DFT results

| Crystal | Case | Method | Surface energy [J/m2] |
|---|---|---|---|
| clinopyroxene magnesium metagermanate (001) | 10.3 Å film | DFT (PBE) | 1.16 |